DFT results

## α-aluminium oxide (R-3c), Hf-Ga pair (Hf_Al–Ga_Al), charge 0, spin 1/2, about C3 symmetry, nucleus: Al with 6 O at 1.84 to 1.99 Å, 3.37 Å from the atom with the most spin, mean of 3 alike
DFT-HSE06 results
remark: this charge is never the stable one; the isotropic part lacks core polarization
isotropic ²⁷Al HFCC: 4.11 MHz
²⁷Al dipolar hyperfine coupling b (A∥ = a_iso + 2b): 0.45 MHz

## Cl diffusion along the (11-21)[1-100] symmetric tilt grain boundary in hcp Ru
RPBE results
remark: the same calculation in r2SCAN missed its lab check
ΔE_sub of Cl relative to the most stable Cl state there: 0.00 eV
energy of substitutional Cl paired with an Ru-site vacancy, relative to the lowest-energy Cl state there: 0.65 eV
excess energy of interstitial or interstitialcy Cl over the most favorable Cl state there: 2.57 eV

## atomic Ni adsorbed on Ni-terminated δ-Ni2Si(100) (axes b < a < c) precovered with 1.9 PF3 per nm², 1.05 nm² of surface per periodic cell
rev-vdW-DF2 results
remark: this method missed its lab check on clean surfaces
ΔEf (reference: Ni(s)): 0.08 eV
change in adsorbate binding energy from the clean surface (positive = weakened, negative = strengthened): 0.02 eV

## an N vacancy with added F near the interface of Si3N4 on the polar faces of GaN, 1.5 Å into the amorphous Si3N4 from interface 1, the Ga face, (0001), of GaN against Si3N4
TASK results
remark: one site in one model; a metastable level in HSE06; the defect moves or rebonds away from this site; the same calculation in HSE06 missed its lab check
trap energy ET − EV for the +2/+1 transition, with respect to the GaN valence band: 1.66 eV

## Si3N4(10-10) (β), bare then modified, 2 N ⟶ 3 O at 3.0 nm⁻², recoil ejection of SiO from the surface, outward-normal kick to the whole SiO group incl. shared ligands, 2 Si-N, 1 Si-O and 1 O-Si bonds to the surface, Si 0.88 Å below the highest atom, 1.32 nm² cell, 0 K
RPBE on r²SCAN geometries results
remark: not checked against measurements
unrelaxed removal energy of neutral SiO (all atoms fixed): 11.93 eV

## bare Rh(111) substrate, ordered monolayer of the thiol C11H25NS (R-SH → RS* + ½ H2, R = 11-aminoundecyl), areal density 5.36 nm⁻², 1-molecule supercell
rev-vdW-DF2 results
remark: this kind of calculation missed its lab check; such tilts were far too large
chain tilt with respect to the substrate normal: 3 °

## O-site N with added H close to the a-Al2O3/a-InGaZnO4 interface, 6.5 Å from interface 1 on the amorphous InGaZnO4 side
TASK results
remark: one site in one model; a metastable level in HSE06; the glass itself may hold the carrier; the passivant doesn't stay bonded at the defect; includes a wider rearrangement of the stack; the same calculation in HSE06 missed its lab check
(+2/+1) charge transition level above the VBM of amorphous InGaZnO4: 1.86 eV

## Sc_Al point defect close to the interface of amorphous Al2O3 on amorphous InGa3Zn2O8, a-InGa3Zn2O8 side, 0.1 Å from interface 1, site with 5 O nearest neighbors
DFT-r2SCAN results
remark: one site in one model; shallow levels aren't counted
Fermi-level-independent charge state in the band gap of amorphous InGa3Zn2O8: 0.00 e

## reaction of adsorbed MoI4 with adsorbed H to give adsorbed MoI3 and HI on the Si-terminated hexagonal MoSi2(10-11) surface
RPBE//rev-vdW-DF2 results
remark: the surface itself rearranges; the path's real top is probably higher; only an estimate, as no saddle converged; further bonds break past the saddle; the top lies below the separated reactants or products
activation energy Ea (reference: reactants adsorbed separately): 0.78 eV

## zinc-blende ZnS (F-43m), N on S's site, with the pure elements as reservoirs
rev-vdW-DF2 with HSE06 band edges results
remark: not checked against measurements
energy of defect formation with the Fermi level at the gap centre: 2.21 eV
favored charge state for the Fermi level at the gap center: -1 e

## monoclinic zirconium oxide, Au substitutional on Zr, N↑ − N↓ equivalent to 1 μB at q = -2 and 0 μB at q = -3, higher-lying local minimum at q = -3
HISS results
remark: this method missed its lab check
(2-/3-) triple acceptor level above the valence band: 4.36 eV
(2-/3-) triple acceptor level below the conduction band: 1.77 eV

## AlF3/α-AlF3(01-12) with one AlF3 unit added, ligand transfer F* + AlH(CH3)2 → H* + AlF(CH3)2, which hands H to the added Al atom (originally bonded to 5 F), simulation cell with a 1.92 nm² cross-section parallel to the surface
rev-vdW-DF2//r²SCAN+rVV10 results
remark: not checked against measurements
ΔE_min of the bound states found relative to the separated reactants: -2.79 eV
reaction energy from the most stable bound state found to the separated products: 2.51 eV

## wurtzite AlN (P63mc), P on Al's site, charge -2, Cs symmetry
HSE06 at r²SCAN's lattice results
average P–N bond length over 2 bonds to the defect P: 1.833 Å

## antipolar orthorhombic (Pbca) HfO2 with La on 12.5% of the cation sites and compensating vacancies on 3.12% of the O sites, the dopants filling adjacent cation planes in turn normal to the polar phase's b axis, variable-cell relaxation to zero stress, Hf28La4O62 supercell
DFT-r2SCAN results
remark: not checked against measurements
energy relative to the polar orthorhombic Pca2_1 phase: -10.0 meV per formula unit

## gas-phase reaction Ru(C2H5)Cp(CO)2 + Si(NH2)(OSiH3)3 → Ru(NHSi(OSiH3)3)Cp(CO)2 + C2H6, second reactant: a molecular model of an amino group on oxide; surface modeled: silicon oxynitride
r²SCAN-D4//ωB97X-D3(BJ) results
remark: not checked against measurements
singlet TS enthalpy at 298 K with respect to the isolated reactants (step 1 of 3): 196.6 kJ mol⁻¹

## titanium silicocarbide (Ti3SiC2) (P6_3/mmc), diffusion of interstitial O, at rest O takes a site of C and pushes that atom out, at the highest saddle for diffusion within the (001) plane, O next to 1 Si and 1 Ti, host Si displaced off the lattice sites
DFT-r2SCAN results
shortest O-Si interatomic distance: 1.67 Å
shortest O-Ti interatomic distance: 1.89 Å
O–vacancy distance (vacancy on the nearest ideal Si site): 0.91 Å
jump length of O: 2.01 Å

## solid Fe(C12H12) (C12H12 has SMILES c1c[cH-]c(CCc2ccc[cH-]2)c1), molecular solid, Pbca (No. 61), 8 formula units per unit cell
r²SCAN-D4//rev-vdW-DF2 results
remark: the same calculation in rev-vdW-DF2 missed its lab check on differences between like compounds
magnitude of the static lattice energy (vibrations neglected): 85.1 kJ mol⁻¹
molar enthalpy of sublimation at T = 298 K, taken as the electronic sublimation energy minus 2RT: 80.2 kJ mol⁻¹
static sublimation energy (D4 dispersion term only): 52.4 kJ mol⁻¹

## In-Ga-Zn oxide (amorphous, 5:1:6 metal atomic ratio), Zn atom (neighbours O at 1.93, 1.94, 1.96 and 1.98 Å; nearest metal Zn at 2.81 Å), no defects, quench #7
LAK ΔSCF on r²SCAN geometries results
remark: not checked against measurements; a learned potential made the glass
EB(Zn 2p) − ⟨EB(Zn 2p, defect-free film)⟩: -0.11 eV

## α-cristobalite SiO2(101) terminated by 4.9 non-geminal single silanol groups per nm², reaction O-Mn(iPr-amd)* + HCOOH → O-Mn(O2CH)* + HiPr-amd (co-reactant's ligand exchange; following O-H* + Mn(iPr-amd)2 → O-Mn(iPr-amd)* + HiPr-amd; the grafted Mn is bonded to one O and one OH of the surface; iPr-amd = N,N'-diisopropylacetamidinato), cell cross-section 1.63 nm² parallel to the surface
HSE06-D3(BJ)//r²SCAN+rVV10 results
remark: not checked against measurements
adsorption energy prior to reaction, negative for binding: -0.67 eV
reaction energy from separated reactants to separated products: -0.03 eV
reaction energy ΔE, separated reactants → separated products, at the most favorable site found: -0.14 eV
reaction energy from separated reactants to adsorbed products, before desorption: -1.68 eV
desorption energy of the gaseous product: 1.65 eV

## monoclinic HfO2 (P21/c), La on Hf's site next to Zr on Hf's site, net spin 3 μB at charge +2 and 2 μB at charge +1
HISS results
remark: the host itself traps this carrier about as well; this method missed its lab check
(2+/+) double donor level above the valence band: 0.76 eV
(2+/+) double donor level below the conduction band: 5.82 eV

## ZrO2:(Sr,Ta) in the polar Pca2₁ phase, on 6.25% and 12.5% of cation sites respectively, stress-free cell, one SQS of composition Zr26Ta4Sr2O64, uniform +P to -P reversal, polar ↔ spacer layers
DFT-r2SCAN results
remark: the same calculation in r2SCAN+rVV10 missed its lab check; another path to the same state is lower; real films switch at far lower fields
homogeneous-switching coercive field from the path's steepest slope, forward: 5.3 MV/cm
backward intrinsic coercive field (maximum-slope estimate from the switching path): 6.2 MV/cm

## monoclinic gallia, Au substitutional on Ga, charge +1, spin 1/2, on the Ga site with 6 O at a mean 2.00 Å, about C1 symmetry, nucleus: Au with 6 O at 1.99 to 2.25 Å, part of the defect and with the most spin
r²SCAN on HSE06 geometries results
net spin within the atom's Voronoi cell: 0.389 electrons

## Si(001)–SiO2 interface, Si atom (bonded to 1 F at 1.58 Å and 3 O at 1.60 to 1.63 Å; bonded to the added F; 1.9 Å into the amorphous SiO2 from the interface) at a regular Si-Si bond with added 2 F (charge 0; 1.1 Å into the amorphous SiO2 from the interface) in a stack
r²SCAN ΔSCF on HSE06 geometries results
remark: atoms' shifts narrowly missed their lab check; one small model of the interface; atoms move off their sites; the frozen core made Si's shifts 12% too large in test molecules
Si 2p core-level shift (CLS) referenced to the same atom in the defect-free cell: 1.38 eV

## the aqueous oxidation of the Si-H bond of Si(SiH3)F2-H (a cluster model of silicon) by ClO⁻, 3 further explicit waters, etchant at 1 mol/L, an alternative to the lowest path found, multistep oxidation
r²SCAN-D4/SMD//B3LYP-D4 results
remark: this method missed its lab check; rough, as a constrained structure stands in for a saddle; only the oxidant's O transfer was searched, and its Cl transfer may be much faster
ΔG‡(25 °C, largest rise from reactants or any earlier minimum): 46.0 kJ mol⁻¹

## wurtzite ZnO (P63mc), Cu on Zn's site next to N on O's site, charge +3, spin 1/2, about Cs symmetry, nucleus: O with 4 Zn at 1.91 to 2.10 Å, 4.01 Å from the atom with the most spin
DFT-HSE06 results
remark: may be spin-contaminated
integrated p spin density inside the atomic PAW sphere: -0.012 electrons

## gold (Au) (Fm-3m), under uniaxial tension along [111], all other stress components relaxed
DFT-r2SCAN results
remark: past the first instability in r2SCAN
Cauchy stress at 5% tensile strain: 3.51 GPa

## interstitial chlorine in amorphous indium zinc oxide (In:Zn = 5:1), site average
DD-PBE0 + transition-state theory with r²SCAN prefactors results
remark: a learned potential made the glass; not checked against measurements; a lower hop is often missed; one hop doesn't show how mobile it is
log₁₀(k/s⁻¹) for the lowest-barrier Cl hop to another site, q = -1, 100 °C: -4.5
log₁₀(k/s⁻¹) for the lowest-barrier Cl hop to another site, q = -1, 250 °C: 0.4
log₁₀(k/s⁻¹) for the lowest-barrier Cl hop to another site, q = -1, 400 °C: 3.2

## a single Fe adatom on 4H-SiC(0001), with one H on each top Si atom
r²SCAN+rVV10 results
d_min(adatom–H) at the lowest-energy adsorption site: 1.67 Å
adsorption height at the most stable site, measured from the clean surface's topmost atom: -0.03 Å
Bader charge at the lowest-energy site: 0.24 e
adatom local spin magnetic moment, magnitude, by Hirshfeld analysis at the energetically most favorable site: 1.96 Bohr magnetons

## the aqueous cleavage of the B-O bond of B(OH)2-OSi(OH)3 (a cluster model of borosilicate glass) by acid hydrolysis with H3O⁺, 4 further explicit waters, etchant at 1 mol/L, an alternative to the lowest path found, associative path
ωB97M-V/SMD//B3LYP-D4 results
remark: this method missed its lab check; probably too high, as the hydronium must stay beside the bond
ΔG‡(25 °C, largest rise from reactants or any earlier minimum): 69.0 kJ mol⁻¹

## H-ended Ge(111), one H bonded to each top-layer Ge atom, reaction Ge-H* + InMe3 → Ge-InMe2* + CH4 (ligand exchange on a hydrogen-ended surface), cell cross-section 1.25 nm² parallel to the surface
transition-state theory on HSE06-D3(BJ)//r²SCAN+rVV10 results
remark: not checked against measurements
log10 of the surface reaction rate constant in s⁻¹, starting from the adsorbed state, at 300 °C: 3.7
log10 of the surface reaction rate constant in s⁻¹, starting from the adsorbed state, at 400 °C: 5.0

## Mo3Al (Pm-3n), diffusion of interstitial C
PBEsol on rescaled r²SCAN geometries results
remark: not checked against measurements
3D migration energy barrier Em without zero-point correction: 0.61 eV
ZPE-corrected 3D migration barrier (ZPE from r2SCAN): 0.58 eV

## iridium dioxide (IrO2) (P4_2/mnm), mode I cleavage on (100), tetragonal rutile structure, split between adjacent oxygen planes spaced 0.53 Å apart
DFT-r2SCAN results
bonds cut per unit area of the cleavage plane: 14.1 per nm²
constrained (uniaxial-strain) modulus M normal to the plane: 339 GPa